- single As atom adsorbed on clean InAs(110): r2SCAN+rVV10 (remark: probably depends on the cell's size) dTS(ad–As), shortest, lowest-barrier hop 2.67 Å, Δz from the clean surface's topmost atom, at the saddle point of the hop with the lowest activation energy 0.06 Å, q_Bader at the saddle point of the easiest hop -0.27 e, abs(ms) of the adatom from Hirshfeld partitioning, saddle point of the lowest-barrier hop 0.31 μ_B